{"compound": "low quartz (silicon(IV) oxide)", "system": "substitutional F impurity at the O site complexed with a substitutional S impurity at the O site, net spin 1 μB at charge 0 and 0 μB at charge -1, in a metastable form at charge 0", "method": "r2SCAN", "remark": "it has rearranged away from the named sites; one charge is never the lowest (negative U)", "offset ΔQ of the potential energy curve minima for charge states 0 and -1 [amu^½ Å]": 8.93, "peak atomic displacement for the 0/-1 charge-state pair [Å]": 0.73}
{"compound": "anatase TiO2", "space_group": "I41/amd", "system": "vanadium (V, which isn't a vacancy) on Ti's site, net spin 1 μB at charge +2 and 0 μB at charge +1", "method": "HISS", "remark": "the same atoms are lower as another defect", "offset ΔQ of the potential energy curve minima for charge states +2 and +1 [amu^½ Å]": 2.61, "peak atomic displacement for the +2/+1 charge-state pair [Å]": 0.21}
{"compound": "4H-carborundum", "system": "substitutional S impurity at the C site complexed with the C self-interstitial, on the hexagonal site of C, net spin 1 μB at charge +1 and 0 μB at charge 0, in a metastable form at charge +1", "method": "r2SCAN", "remark": "it has rearranged away from the named sites", "offset ΔQ of the potential energy curve minima for charge states +1 and 0 [amu^½ Å]": 1.11, "peak atomic displacement for the +1/0 charge-state pair [Å]": 0.11}
{"compound": "o-hafnium(IV) oxide", "space_group": "#29", "system": "substitutional Sc impurity at the Hf site, net spin 1 μB at charge 0 and 0 μB at charge -1", "method": "r2SCAN", "remark": "the same atoms are lower as another defect", "offset ΔQ of the potential energy curve minima for charge states 0 and -1 [amu^½ Å]": 2.30, "peak atomic displacement for the 0/-1 charge-state pair [Å]": 0.12}
{"compound": "elemental silicon", "system": "Au on a lattice site complexed with S on a lattice site, net spin 2 μB at charge +1 and 1 μB at charge 0", "method": "r2SCAN", "remark": "the spin is unsure", "offset ΔQ of the potential energy curve minima for charge states +1 and 0 [amu^½ Å]": 2.27, "peak atomic displacement for the +1/0 charge-state pair [Å]": 0.12}
{"compound": "cubic zinc monosulfide", "system": "substitutional P impurity at the S site, net spin 1 μB at charge +2 and 0 μB at charge +1", "method": "HSE06", "remark": "one charge is never the lowest (negative U)", "offset ΔQ of the potential energy curve minima for charge states +2 and +1 [amu^½ Å]": 4.54, "peak atomic displacement for the +2/+1 charge-state pair [Å]": 0.43}
{"compound": "α-aluminum(III) oxide", "space_group": "#167", "system": "substitutional C impurity at the Al site complexed with an O vacancy, net spin 1 μB at charge +2 and 0 μB at charge +1", "method": "DD-r²SCAN", "remark": "one charge is never the lowest (negative U)", "offset ΔQ of the potential energy curve minima for charge states +2 and +1 [amu^½ Å]": 4.75, "peak atomic displacement for the +2/+1 charge-state pair [Å]": 1.04}
{"compound": "beta-Si3N4", "space_group": "P63/m", "system": "P on Si's site next to P on Si's site, net spin 1 μB at charge +1 and 0 μB at charge 0, in a metastable form at charge 0", "method": "HISS", "remark": "one charge is never the lowest (negative U)", "offset ΔQ of the potential energy curve minima for charge states +1 and 0 [amu^½ Å]": 2.42, "peak atomic displacement for the +1/0 charge-state pair [Å]": 0.49}
{"compound": "antiferrodistortive strontium titanium trioxide", "system": "substitutional Ag impurity at the Ti site, net spin 1 μB at charge 0 and 2 μB at charge -1", "method": "HSE06", "remark": "one charge is never the lowest (negative U); depends on the cell's size; may include a distortion of the host itself", "offset ΔQ of the potential energy curve minima for charge states 0 and -1 [amu^½ Å]": 2.00, "peak atomic displacement for the 0/-1 charge-state pair [Å]": 0.14}
{"compound": "N_O defect near the interface between amorphous Al2O3 and the amorphous InGaZnO4 beneath it", "system": "1.4 Å into the amorphous Al2O3 from interface 2, at a site bonded to 3 Al", "method": "HSE06", "remark": "one site in one model; includes a wider rearrangement of the stack; not converged with the cell's size; an unsure charge correction; this method missed its lab check; includes rebonding", "total mass-weighted displacement, +4/0 [amu^½ Å]": 28.9}
{"compound": "zinc monoxide", "system": "substitutional Ga impurity at the Zn site complexed with an O vacancy, net spin 1 μB at charge +2 and 0 μB at charge +1", "method": "HSE06", "remark": "one charge is never the lowest (negative U); the pair isn't bound at some charges", "offset ΔQ of the potential energy curve minima for charge states +2 and +1 [amu^½ Å]": 5.75, "peak atomic displacement for the +2/+1 charge-state pair [Å]": 0.40}
{"compound": "interstitial B near the interface of HfO2/SiO2 on Si(001) (model 2)", "system": "0.0 Å into the amorphous SiO2 from interface 3, the second interface of SiO2 with HfO2, bonded to 2 O at charge +3, bonded to 2 Hf + 1 O at charge -1", "method": "HSE06", "remark": "one site in one model; one charge is only metastable; includes a wider rearrangement of the stack; the defect moves or rebonds away from this site; not converged with the cell's size; its depth differs with its charge; this method missed its lab check; includes rebonding", "total mass-weighted displacement, +3/+1 [amu^½ Å]": 18.3}
{"compound": "beta-gallium sesquioxide", "system": "substitutional Ca impurity at the Ga site complexed with an O vacancy, on the Ga site with 4 O neighbours at a mean 1.84 Å and the O site with 3 Ga neighbours at a mean 1.91 Å, net spin 1 μB at charge +2 and 0 μB at charge +1, in a metastable form at charge +1", "method": "HISS", "offset ΔQ of the potential energy curve minima for charge states +2 and +1 [amu^½ Å]": 3.01, "peak atomic displacement for the +2/+1 charge-state pair [Å]": 0.24}
{"compound": "hexagonal lanthanum sesquioxide", "system": "O self-interstitial, net spin 1 μB at charge +1 and 0 μB at charge 0", "method": "HSE06", "remark": "one charge is never the lowest (negative U)", "offset ΔQ of the potential energy curve minima for charge states +1 and 0 [amu^½ Å]": 3.69, "peak atomic displacement for the +1/0 charge-state pair [Å]": 0.17}
{"compound": "V_O near the orthorhombic HfO2(100)/amorphous SiO2 interface", "system": "3.0 Å into the orthorhombic HfO2 from interface 2, at a site bonded to 4 Hf", "method": "HSE06", "remark": "one site in one model; this method missed its lab check; includes rebonding", "total mass-weighted displacement, 0/-2 [amu^½ Å]": 11.0}
{"compound": "carbon", "space_group": "#227", "system": "Mg on a lattice site complexed with a monovacancy, net spin 0 μB at charge 0 and 1 μB at charge -1, in a metastable form at charge -1", "method": "HSE06", "remark": "may be a broken-symmetry spin state", "offset ΔQ of the potential energy curve minima for charge states 0 and -1 [amu^½ Å]": 0.45, "peak atomic displacement for the 0/-1 charge-state pair [Å]": 0.05}